1. SrPt2Zn4 (space group P42/mnm, #136): DFT (r2SCAN) computed bandgap energy 0.00 eV
2. ScFeGa5 (space group P4/mmm): DFT (r2SCAN) enthalpy of formation -0.36 eV per atom